With DFT (PBE), we obtain for intermetallic Mn$_4$Pt$_5$ [I4/mmm] a cell volume per atom of 14.7 Å^3/atom.
Calculations on GdAl$_3$O$_6$ (gadolinium aluminum oxide) [P6$_3$/m] with DFT (PBE) yield a formation energy of -2.97 eV per atom.
Calculations on intermetallic NaPd$_3$ [Pm$\bar{3}$m] with DFT (PBE) yield a D$_{calc}$ of 8.78 g/cm³, a cohesive energy (E$_{coh}$) of 3.06 eV per atom and a D(E$_F$) of 1.25 per eV per atom.
With DFT (PBE), we obtain for Li$_3$Sc$_3$Ni$_2$Ge$_3$ (lithium scandium nickel germanide) [P3m1] a formation energy of -0.55 eV per atom.
With DFT (PBE), we obtain for β-Ag$_2$MoO$_4$ a D$_{calc}$ of 5.95 g/cm³, an E$_{hull}$ (compound itself excluded from the hull) of 6 meV atom⁻¹ and a cohesive energy (E$_{coh}$) of 4.58 eV per atom. Experimentally, Ag2MoO4 (Fd-3m) has a density of 6.18 g/cm³.
With r2SCAN meta-GGA, we obtain for Na$_3$POS$_3$ [Cmc2$_1$] a formation energy of -1.41 eV per atom.
With an optimally tuned hybrid (PBE-based), we obtain for CdSO4 [P6222] an optimally tuned short-range exact-exchange fraction of 37.9 % and a position variance ⟨r²⟩ − ⟨r⟩² of the tuning Wannier function of 3.35 Å².
With HSE06 hybrid DFT, we obtain for CsIn$_5$S$_8$ (cesium indium sulfide) [C2/m] a calculated energy band gap of 2.31 eV.
With r2SCAN meta-GGA, we obtain for ZrNb2B2 [P4/mbm] a bulk modulus B of 203 GPa.
Calculations on LaBe$_2$H$_7$ (lanthanum beryllium hydride) [P4$_1$2$_1$2] with r2SCAN meta-GGA yield a net magnetic moment μ of 0.00 μB per atom.
With r2SCAN+U, we obtain for Rb$_2$MgNiF$_6$ (rubidium magnesium nickel fluoride) [P4/mmm] a max. atomic moment of 1.76 μ_B, a J$_s$ of 0.00 T and an energy advantage of parallel spin alignment over the best alternative arrangement of -22 meV per magnetic atom.
With r2SCAN+rVV10, we obtain for perovskite KNiF3 [Pm-3m] an energy advantage of parallel spin alignment over the best alternative arrangement of -120 meV per magnetic atom.